{"formula": "BeCdPo2", "sg": "I-42d, no. 122", "xc": "r2SCAN+rVV10", "formation energy [eV/atom]": -0.20}
{"formula": "Mg3Co8Ni12B6", "sg": "Fm-3m, no. 225", "xc": "r2SCAN", "formation energy [eV/atom]": -0.16}
{"formula": "Li2BaPt3", "sg": "P6/mmm, no. 191", "xc": "r2SCAN", "formation energy [eV/atom]": -0.78}
{"formula": "Hf3WMo(PO4)6", "sg": "R3", "xc": "r2SCAN+U", "formation energy [eV/atom]": -2.80}
{"formula": "PdCu2Be3", "sg": "P-3m1, no. 164", "xc": "r2SCAN", "formation energy [eV/atom]": -0.25}
{"formula": "VS", "sg": "P63/mmc, no. 194", "xc": "r2SCAN", "formation energy [eV/atom]": -1.32, "measured": "formation enthalpy -188 kJ/mol (B8, 298 K)"}
{"formula": "Sr2Ca2Cu(PO4)3", "sg": "I-4, no. 82", "xc": "r2SCAN", "formation energy [eV/atom]": -2.85}
{"formula": "In5O5(OH)Cl4", "sg": "P21/m, no. 11", "xc": "r2SCAN+rVV10", "formation energy [eV/atom]": -1.66}